DFT results

Within r²SCAN, tetragonal LiBe₂SnGe [P4/nmm] (remark: doubtful) is found to have a near-Fermi-level density of states (DOS, window half-width ≈ 0.2 eV) of 0.159 states/eV per atom.

Within vdW-DF-cx, tetragonal IrRh [P4/mmm] ((001)-plane biaxial strain: -0.75%) is found to have a near-Fermi-level density of states (DOS, window half-width ≈ 0.2 eV) of 1.101 states/eV per atom, a ⟨vF⟩ of 6.194 10⁵ m/s, an energy difference ΔE with respect to the unstrained lattice of 2.989 meV/atom and an average in-plane stress (σxx + σyy)/2 (tensile > 0) of -4.736 GPa.